- BAs in F-43m, no. 216, γ-line for a rigid shift of 1/6[11-2] on the (111) plane, glide set, n = 2×10²⁰ cm⁻³: r2SCAN (remark: not checked against measurements) γ_usf with in-plane atomic positions held fixed and relaxation along the plane normal 2476 mJ/m², position of the unstable stacking fault as a fraction of the slip vector (normal relaxation only) 0.5, maximum restoring stress, relaxation along the plane normal only 43.22 GPa, γ-surface energy at the full slip vector, atoms relaxed only perpendicular to the slip plane 62.8 mJ/m²
- Si in Fd-3m, no. 227, γ-line for a rigid shift of 1/6[11-2] on the (111) plane, slip between the narrowly spaced planes (glide set), biaxial in-plane strain of +2%: LDA on r²SCAN geometries (remark: not checked against measurements) γ_usf with in-plane atomic positions held fixed and relaxation along the plane normal 1682 mJ/m², γ-surface energy at the full slip vector, atoms relaxed only perpendicular to the slip plane 62.8 mJ/m²
- Ta in Im-3m, no. 229, shear displacement by [001] across the (110) plane: PBEsol on r²SCAN geometries (remark: not checked against measurements) γ_usf with in-plane atomic positions held fixed and relaxation along the plane normal 1713 mJ/m²
- CdTe in F-43m, no. 216, γ-line for a rigid shift of 1/2[1-10] on the (111) plane, shuffle-set slip, in-plane biaxial strain of +2% (positive = tensile): r2SCAN (remark: not checked against measurements) γ_usf with in-plane atomic positions held fixed and relaxation along the plane normal 518 mJ/m², position of the unstable stacking fault as a fraction of the slip vector (normal relaxation only) 0.5, maximum restoring stress, relaxation along the plane normal only 3.76 GPa